First-principles data

| Formula | Space group | System | Functional | Remark | Result |
|---|---|---|---|---|---|
| La2O3(0001) (hexagonal, hydroxylated, 10.0 OH/nm²) | - | surface O atom (bonded to O and 5 La; 3.5 Å below the adsorbate-free surface's top heavy atom) beside reacted ClF3 (split into ClF2 (on La) and F (on La)), adsorption density 0.83 nm⁻² | r2SCAN+rVV10 | one of several forms of this termination; the surface is metastable, as it has a lower form; other products may be lower | r(O-O) 1.46 angstrom; shortest O–La bond length 2.46 angstrom; longest O–La bond 2.88 angstrom |
| fluorite CaF2 | - | complex formed by a substitutional O impurity at the F site and a substitutional O impurity at the F site (O(F)–O(F)), q = 0, 2/m 2/m 2/m (D2h) symmetry | RPBE at r2SCAN's lattice | - | length of the defect's O-O bond 1.540 angstrom |
| alpha-Al2O3 | R-3c | interstitial O next to interstitial O, charge +2, C1 symmetry | HSE06 at r2SCAN's lattice | - | shortest O–O bond length at the defect 1.303 angstrom; 2nd-shortest O-O bond length at the defect 1.370 angstrom |